{"compound": "BeMnGeSiAs4", "space_group": "#82", "method": "HSE03", "calculated bandgap energy [eV]": 0.5}
{"compound": "intermetallic HfIrBi", "space_group": "#216", "system": "lattice fixed to that of HfCoBi", "method": "PBEsol", "remark": "doubtful: two programs disagree under PBEsol", "calculated bandgap energy [eV]": 0.7}
{"compound": "intermetallic Ru2Pt3Ag", "space_group": "#123", "method": "HSE06", "calculated bandgap energy [eV]": 0.0}
{"compound": "ZnHg3S3Se", "space_group": "#156", "system": "lattice fixed to that of Cd3ZnS3Se", "method": "M06-SX", "calculated bandgap energy [eV]": 0.7}
{"compound": "TiPtHg", "space_group": "P4/nmm", "method": "WC", "calculated bandgap energy [eV]": 0.0}
{"compound": "ZnHg2CdTeS3", "space_group": "#38", "method": "HSE06", "calculated bandgap energy [eV]": 0.9}
{"compound": "strontium calcium oxide (Sr2CaO3)", "space_group": "#164", "method": "M06", "calculated bandgap energy [eV]": 5.6}
{"compound": "HfSiO4 (hafnium silicate)", "space_group": "#141", "system": "(001) plane strained biaxially by +3%, remaining dimensions unchanged", "experiment": "unstrained HfSiO4 (amorphous): band gap = 6.0 eV", "method": "LDA", "calculated bandgap energy [eV]": 5.1}
{"compound": "CdSO4 (cadmium sulfate)", "space_group": "#63", "system": "lattice fixed to that of CaSO4", "method": "HSE06", "calculated bandgap energy [eV]": 5.0}
{"compound": "lanthanum aluminum selenide (LaAlSe2)", "space_group": "#31", "method": "optB88-vdW", "calculated bandgap energy [eV]": 1.1}
{"compound": "cadmium mercury telluride (Cd5HgTe6)", "space_group": "#156", "method": "PBEsol", "calculated bandgap energy [eV]": 0.3}
{"compound": "Al2O3 (alumina)", "space_group": "#62", "experiment": "Al2O3 (phase not stated): band gap = 8.7 eV (approximate value)", "method": "PBEsol", "remark": "doubtful: the cells may differ in a second way, such as a distortion that only some of them made, so their differences needn't come from the stated change", "calculated bandgap energy [eV]": 3.4}
{"compound": "wolframite-type scandium tantalate", "system": "under uniaxial strain of +1% in the [100] direction", "method": "r2SCAN+D3(BJ)", "calculated bandgap energy [eV]": 4.7}
{"compound": "intermetallic TiIn", "space_group": "#123", "method": "HSE06", "calculated bandgap energy [eV]": 0.0}
{"compound": "BiCa4S2Br", "space_group": "#139", "method": "revM06", "calculated bandgap energy [eV]": 3.4}
{"compound": "NaZnSO4F", "space_group": "C2/c", "method": "HSE06", "calculated bandgap energy [eV]": 6.5}
{"compound": "irarsite (IrAsS)", "space_group": "#198", "method": "r2SCAN+rVV10", "calculated bandgap energy [eV]": 1.9}
{"compound": "B2Al2PSb2As", "space_group": "#5", "method": "HSE06", "calculated bandgap energy [eV]": 0.9}
{"compound": "SrK2O2", "space_group": "C2/m", "method": "HSE12", "calculated bandgap energy [eV]": 1.7}
{"compound": "indium aluminum antimonide (InAl4Sb5)", "space_group": "#44", "system": "(001) biaxial strain, ε = +3%", "method": "mTASK", "calculated bandgap energy [eV]": 1.8}
{"compound": "Ti5C2N3", "space_group": "#187", "method": "PBEsol", "calculated bandgap energy [eV]": 0.0}
{"compound": "Ga2Al3P2Sb3", "space_group": "R3m", "method": "DD-RSH-CAM", "calculated bandgap energy [eV]": 0.9}
{"compound": "intermetallic BaCa2Al", "space_group": "#123", "method": "HSE06", "calculated bandgap energy [eV]": 0.0}
{"compound": "ZnAl2HfO6", "space_group": "R3", "method": "GW (G0W0 from HSE06)", "calculated bandgap energy [eV]": 6.8}
{"compound": "intermetallic Ti5In3", "space_group": "#65", "method": "HSE06", "calculated bandgap energy [eV]": 0.0}
{"compound": "Cd2SnO4 (cadmium stannate)", "space_group": "#55", "method": "LDA (VWN)", "calculated bandgap energy [eV]": 0.5}
{"compound": "In2Al2PAsSb2", "space_group": "#42", "method": "HSEsol", "calculated bandgap energy [eV]": 0.9}
{"compound": "magnesium cadmium oxide (MgCdO2)", "space_group": "#160", "method": "PBEsol", "calculated bandgap energy [eV]": 0.7}
{"compound": "rock-salt CdS", "space_group": "Fm-3m", "system": "+3% uniaxial strain along [001]", "experiment": "unstrained CdS (wurtzite, zincblende): band gap = 2.42 eV (300 K, direct)", "method": "HSE06", "calculated bandgap energy [eV]": 1.1}
{"compound": "intermetallic ScNb2Ru3", "space_group": "#123", "method": "HSE06", "calculated bandgap energy [eV]": 0.0}
{"compound": "gadolinium copper oxide (GdCuO2)", "space_group": "#194", "system": "external pressure of 1.5 GPa", "method": "HSE06", "calculated bandgap energy [eV]": 3.8}
{"compound": "NbTaAu2Ag4Se8", "space_group": "#115", "method": "mTASK", "calculated bandgap energy [eV]": 1.8}